Simulation summary

The magnesium–silicon complex (Mg<sub>In</sub>–Si<sub>In</sub>) in InP (charge 0, Cs symmetry, local vibrational mode: the 6th highest of 12 found about its light atoms) was studied in DFT-r2SCAN (remark: further local modes may be missing; may lie within the host's longitudinal optical band), where its fraction of the mode's kinetic energy localized on the defect's Mg atom equals 0.16, its kinetic energy fraction of the mode localized on a P neighbor at 2.28 Å from the defect Si equals 0.12, its normalised kinetic energy distribution (KED) weight of the P atom contributing more to the mode out of 2 nearby equals 0.11, its normalised kinetic energy distribution (KED) weight of the P atom contributing less to the mode out of 2 nearby equals 0.10, its kinetic energy fraction of the mode localized on a P neighbor at 2.31 Å from the defect Si equals 0.09 and its kinetic energy fraction of the mode localized on a P neighbor at 2.54 Å from the defect Mg equals 0.06.
Within DFT-r2SCAN, the boron–boron complex (B<sub>C</sub>–B<sub>Si</sub>) in 3C-SiC (3C polytype, charge -1, C3v symmetry, local vibrational mode: the highest of 2, mostly of atoms other than the defect's B and B, in a phonon gap) is found to have a fraction of the mode's kinetic energy on a C atom 1.70 Å from the defect's B atom (largest fraction among 3 such atoms) of 0.21, a 2nd largest fractional contribution to the mode kinetic energy among the 3 C neighbours 1.70 Å away from the B of the defect of 0.19, a mode KE fraction on one C at 1.70 Å from defect B (3rd highest of 3 values) of 0.19 and a kinetic energy distribution (KED) fraction of the mode for the defect B nearest C of 0.03.